First-principles data

formula; space group; case; functional; electron affinity χ [eV]; observed
monoclinic AsGa3P2; Cm; (010)-oriented surface, 11.7 Å film; PBE0@PBE; 3.56; -
α-CuInSe2; -; (110)-oriented surface, 8.3 Å film; HSE06; 4.22; CuInSe2 (I-42d): electron affinity = 4.58 eV